With transition-state theory on ωB97M-V//r2SCAN+rVV10, we obtain for the reaction GeH4(g) + Cl* → GeH3* + HCl(g) (exchange with a surface group; the two bonds swap partners) at a surface Ge atom next to Ge on chlorine-passivated silicon (001) surface with 2×1 periodicity (lateral cell area of 2.36 nm²) (remark: not checked against measurements) a lg(r/s⁻¹) per free surface site, gas → TS, 1 Torr, 400 °C of -8.0, a lg(r/s⁻¹) per free surface site, gas → TS, 1 Torr, 600 °C of -5.4, a lg(r/s⁻¹) per free surface site, gas → TS, 1 Torr, 800 °C of -3.7 and a lg(r/s⁻¹) per free surface site, gas → TS, 1 Torr, 1000 °C of -2.5. Calculations on the reaction SiH2Cl2(g) → SiH2Cl* + Cl* (dissociative adsorption) at two bonded surface atoms (bare Si and bare Si) on hydrogen-passivated silicon (110) surface outside the reaction site (lateral cell area of 1.25 nm²) with transition-state theory on r2SCAN+rVV10 (remark: this method missed its lab check on barriers) yield a lg(r/s⁻¹) per free surface site, gas → TS, 1 Torr, 400 °C of 2.8, a lg(r/s⁻¹) per free surface site, gas → TS, 1 Torr, 600 °C of 2.5, a lg(r/s⁻¹) per free surface site, gas → TS, 1 Torr, 800 °C of 2.3, a lg(r/s⁻¹) per free surface site, gas → TS, 1 Torr, 1000 °C of 2.2, a lg(k/s⁻¹), adsorbed state → TS, at 400 °C of 11.3 and a lg(k/s⁻¹), adsorbed state → TS, at 600 °C of 11.4.